Calculated properties

CuAuPd (I4mm, tetragonal), keeping the PdAuAg lattice | r2SCAN | DOS near E_F (about ±0.2 eV): 0.422 states/eV per atom | mean carrier speed at the Fermi energy: 7.464 10⁵ m/s | Drude ħω_p (rms average over x, y and z): 6.681 eV | in-plane Drude plasma frequency: 6.770 eV | ω_p ∥ c: 6.499 eV | direction-averaged ρλ: 9.397 10⁻¹⁶ Ω m²
CuZn3Te4 (P-43m) | PBEsol | DOS near E_F (about ±0.2 eV): 0.469 states/eV per atom